When triclinic MnO(OH) [P1] is calculated with r2SCAN+U, the net magnetic moment is 0.00 μB per atom.